Calculated properties

Within ωB97M-V/C-PCM//B3LYP-D4, the aqueous reaction CH3C(O)OOH + H16GeSi9 (SMILES [SiH2]1[SiH]2[SiH2][SiH]3[SiH2][SiH]1[SiH2][GeH]([SiH2]2)[SiH2]3) → CH3COOH + H16GeOSi9 (SMILES [O]1[SiH2][SiH]2[SiH2][SiH]3[SiH2][SiH]([SiH2]2)[SiH2][GeH]1[SiH2]3) (undissociated molecules at 1 mol/L in pure water, no explicit solvent) (remark: checked against only a few measurements) is found to have a ΔG_rxn at 25 °C of -394.5 kJ mol⁻¹.

Within r²SCAN-D4/SMD//B3LYP-D4, the aqueous reaction HF + Ge(OH)2(SiH3)2 → GeF(OH)2(SiH3) + SiH4 (undissociated molecules at 1 mol/L in pure water, no explicit solvent) (remark: checked against only a few measurements; the continuum hydrates HF too weakly) is found to have a ΔG_rxn at 25 °C of -72.8 kJ mol⁻¹.

Within r²SCAN-D4/SMD//B3LYP-D4, the conversion of CH3C(O)OOH and SiH3(GeH3) to CH3COOH and SiH3(OGeH3) in an aqueous medium (undissociated molecules at 1 mol/L in pure water, no explicit solvent) (remark: checked against only a few measurements) is found to have a ΔG_rxn at 25 °C of -410.4 kJ mol⁻¹.

Within PBE0-D3(BJ)/SMD//B3LYP-D4, the aqueous reaction SiF(NHSiH3)3 + H2O2 → SiH3(NH2) + SiF(OOH)(NHSiH3)2 (undissociated molecules at 1 mol/L in pure water, no explicit solvent) (remark: checked against only a few measurements) is found to have a ΔG_rxn at 25 °C of -4.7 kJ mol⁻¹.

Within ωB97M-V/C-PCM//B3LYP-D4, the conversion of Si(NH2)3(NHSiH3) and H2O to SiH3(NH2) and Si(OH)(NH2)3 in an aqueous medium (undissociated molecules at 1 mol/L in pure water, no explicit solvent) (remark: checked against only a few measurements) is found to have a ΔG_rxn at 25 °C of -43.5 kJ mol⁻¹.

the aqueous reaction HF + GeH4 → GeH3F + H2 (undissociated molecules at 1 mol/L in pure water, no explicit solvent) was studied in ωB97M-V/C-PCM//B3LYP-D4 (remark: checked against only a few measurements), where its ΔG_rxn at 25 °C equals -28.6 kJ mol⁻¹.

the conversion of SiF4 and NH3 to HF and SiF3(NH2) in an aqueous medium (undissociated molecules at 1 mol/L in pure water, no explicit solvent) was studied in ωB97M-V/SMD//B3LYP-D4 (remark: checked against only a few measurements; the continuum hydrates HF too weakly), where its ΔG_rxn at 25 °C equals 42.9 kJ mol⁻¹ and its electronic energy difference ΔEel (products minus reactants) equals 44.8 kJ mol⁻¹.

the aqueous reaction CH3COOH + Si(OH)3(NH2) → Si(OH)3(OC(O)(CH3)) + NH3 (undissociated molecules at 1 mol/L in pure water, no explicit solvent) was studied in ωB97M-V/C-PCM//B3LYP-D4 (remark: checked against only a few measurements), where its ΔG_rxn at 25 °C equals -26.8 kJ mol⁻¹.

Within LC-ωPBE-D3(BJ)/SMD//B3LYP-D4, the conversion of H2O and GeH2(GeH3)2 to H2 and GeH(OH)(GeH3)2 in an aqueous medium (undissociated molecules at 1 mol/L in pure water, no explicit solvent) (remark: checked against only a few measurements) is found to have a ΔG_rxn at 25 °C of 10.6 kJ mol⁻¹.

Within PBE0-D3(BJ)/SMD//B3LYP-D4, the aqueous reaction NH3 + Si(OH)3(OB(OH)2) → B(OH)2(NH2) + Si(OH)4 (undissociated molecules at 1 mol/L in pure water, no explicit solvent) (remark: checked against only a few measurements) is found to have a ΔG_rxn at 25 °C of 14.5 kJ mol⁻¹.

the aqueous reaction HF + SiH3Cl → HCl + SiH3F (undissociated molecules at 1 mol/L in pure water, no explicit solvent) was studied in r²SCAN-D4/SMD//B3LYP-D4 (remark: checked against only a few measurements; the continuum hydrates HF too weakly), where its ΔG_rxn at 25 °C equals -27.5 kJ mol⁻¹.

Within ωB97M-V/C-PCM//B3LYP-D4, the conversion of H2SO4 and Ge(OH)3(OSiH3) to S(O)2(OH)(OGe(OH)3) and SiH3(OH) in aqueous medium (undissociated molecules at 1 mol/L in pure water, no explicit solvent) (remark: checked against only a few measurements) is found to have a ΔG_rxn at 25 °C of 11.5 kJ mol⁻¹.

the reaction of Ge(OH)3(OGe(OH)3) with H2O2 in water to yield Ge(OH)3(OOH) and Ge(OH)4 (undissociated molecules at 1 mol/L in pure water, no explicit solvent) was studied in LC-ωPBE-D3(BJ)/SMD//B3LYP-D4 (remark: checked against only a few measurements), where its ΔG_rxn at 25 °C equals 16.6 kJ mol⁻¹.

Within LC-ωPBE-D3(BJ)/SMD//B3LYP-D4, the aqueous reaction CH3COOH + Si(OH)4 → Si(OH)3(OC(O)(CH3)) + H2O (undissociated molecules at 1 mol/L in pure water, no explicit solvent) (remark: checked against only a few measurements) is found to have a ΔG_rxn at 25 °C of 24.1 kJ mol⁻¹.

the reaction of Si(OH)3(N(SiH3)2) with HF in water to yield SiF(OH)3 and SiH3(NHSiH3) (undissociated molecules at 1 mol/L in pure water, no explicit solvent) was studied in r²SCAN-D4/SMD//B3LYP-D4 (remark: checked against only a few measurements; the continuum hydrates HF too weakly), where its ΔG_rxn at 25 °C equals -79.3 kJ mol⁻¹.

Within LC-ωPBE-D3(BJ)/SMD//B3LYP-D4, the conversion of HF and Ge(OH)3(SnH3) to GeF(OH)3 and SnH4 in an aqueous medium (undissociated molecules at 1 mol/L in pure water, no explicit solvent) (remark: checked against only a few measurements; the continuum hydrates HF too weakly) is found to have a ΔG_rxn at 25 °C of -19.7 kJ mol⁻¹.

Within ωB97M-V/SMD//B3LYP-D4, the aqueous reaction H3PO4 + Zr(OH)3(OZr(OH)3) → Zr(OH)3(OP(O)(OH)2) + Zr(OH)4 (undissociated molecules at 1 mol/L in pure water, no explicit solvent) (remark: checked against only a few measurements) is found to have a ΔG_rxn at 25 °C of -19.7 kJ mol⁻¹ and an electronic energy difference ΔEel (products minus reactants) of -13.8 kJ mol⁻¹.

the aqueous reaction H2O + H10O7Si5 (SMILES O[Si]1(O)O[SiH2]O[SiH2]O[SiH2]O[SiH2]O1) → Si(OH)3(OSiH2OSiH2OSiH2OSiH2OH) (undissociated molecules at 1 mol/L in pure water, no explicit solvent) was studied in LC-ωPBE-D3(BJ)/SMD//B3LYP-D4 (remark: checked against only a few measurements), where its ΔG_rxn at 25 °C equals 25.4 kJ mol⁻¹.

Within ωB97M-V/SMD//B3LYP-D4, the conversion of H2O2 and GaCl2(SbH2)(H2O) to H2O and GaCl2(OSbH2)(H2O) in an aqueous medium (undissociated molecules at 1 mol/L in pure water, no explicit solvent) (remark: checked against only a few measurements) is found to have a ΔG_rxn at 25 °C of -343.7 kJ mol⁻¹ and an electronic energy difference ΔEel (products minus reactants) of -354.0 kJ mol⁻¹.

the conversion of CH3C(O)OOH and SiH(GeH3)2(SiH3) to CH3COOH and Si(OH)(GeH3)2(SiH3) in an aqueous medium (undissociated molecules at 1 mol/L in pure water, no explicit solvent) was studied in ωB97M-V/SMD//B3LYP-D4 (remark: checked against only a few measurements), where its ΔG_rxn at 25 °C equals -398.4 kJ mol⁻¹ and its electronic energy difference ΔEel (products minus reactants) equals -405.6 kJ mol⁻¹.

Within ωB97M-V/C-PCM//B3LYP-D4, the aqueous reaction Si(OH)2(CH3)(NHSiH3) + HF → SiF(OH)2(CH3) + SiH3(NH2) (undissociated molecules at 1 mol/L in pure water, no explicit solvent) (remark: checked against only a few measurements) is found to have a ΔG_rxn at 25 °C of -78.0 kJ mol⁻¹.

Within r²SCAN-D4/SMD//B3LYP-D4, the conversion of HF and Zr(OH)3(OZrF3) to ZrF4 and Zr(OH)4 in an aqueous medium (undissociated molecules at 1 mol/L in pure water, no explicit solvent) (remark: checked against only a few measurements; the continuum hydrates HF too weakly) is found to have a ΔG_rxn at 25 °C of -33.6 kJ mol⁻¹.

Within ωB97M-V/SMD//B3LYP-D4, the aqueous reaction H2O + Si(OH)2(NHSiH3)(OP(O)(OH)2) → SiH3(NH2) + Si(OH)3(OP(O)(OH)2) (undissociated molecules at 1 mol/L in pure water, no explicit solvent) (remark: checked against only a few measurements) is found to have a ΔG_rxn at 25 °C of -34.3 kJ mol⁻¹ and an electronic energy difference ΔEel (products minus reactants) of -15.3 kJ mol⁻¹.

the aqueous reaction HF + Si(SiH3)(OSiH3)3 → SiF(OSiH3)3 + SiH4 (undissociated molecules at 1 mol/L in pure water, no explicit solvent) was studied in ωB97M-V/C-PCM//B3LYP-D4 (remark: checked against only a few measurements), where its ΔG_rxn at 25 °C equals -160.0 kJ mol⁻¹.